First-principles data

Ca$_{3}$BN$_{3}$ (space group P4/mmm) by DFT (r2SCAN) → specific heat capacity at 300 K 0.781 kJ/(kg K)